## half-Heusler HfNiSi, [001] axis strained uniaxially by +1.5%
GGA-PBEsol results
remark: without LO-TO splitting
maximum zone-center phonon frequency (no LO-TO splitting): 312 cm-1

## BaNi3Mn4O12 (R-3)
PBE+U results
unit-cell edge length a: 10.56 Å
lattice constant c: 6.573 Å